ScIn$_{2}$GaN$_{4}$ (Cm, no. 8), Mg atom occupying a Sc lattice site (Mg$_\text{Sc}$), substituted fraction x = 1/4 by SevenNet-l3i5+D3(BJ) (machine-learned potential) → substitution energy 2.1 eV
Sc4GeS3 (I4/mmm), (100) surface, 5.2 Å film by HSE06 (remark: doubtful: it includes the strain energy of another functional's geometry) → surface energy 0.7 J/m2
Zr$_{6}$PtSb$_{2}$ (P31m, no. 157), As atom occupying a Sb lattice site (As$_\text{Sb}$), substituted fraction x = 1/12 by HSE06 → substitution energy -0.5 eV
Ru$_{3}$PtNi$_{3}$Ge$_{4}$ (P3m1, no. 156), neutral antisite Pt on the Ni sublattice (Pt$_\text{Ni}$) (site 2 of 3), 33-atom supercell, referenced to the pure elements by r2SCAN+rVV10 → defect formation energy 0.3 eV
Ca$_{3}$Pt$_{2}$Rh$_{2}$Ge$_{4}$ (Immm, no. 71) by r2SCAN+SOC → density of states within about 0.4 eV of the Fermi level 0.377 states/eV per atom
Sc$_{2}$InN (P6$_{3}$/mmc, no. 194), (10-10) slab, 5.6-Å-thick slab by PET-MAD-S 1.6 (machine-learned potential) → surface energy 1.6 J/m2
AlZrSe (P4/nmm, no. 129) by r2SCAN → volume 21 Å³/atom
V$_{3}$Mo (Fm-3m, no. 225), neutral vanadium monovacancy (v$_\text{V}$) (next to 8 V), 32-atom host supercell by LDA → density of states within about 0.4 eV of the Fermi level 1.367 states/eV per atom